DFT (PBEsol) predicts that a sheet of MoSSe (+2.4% biaxial strain in its plane) has a lowest zone-center optical phonon frequency (negative if imaginary) of 116.7 cm-1.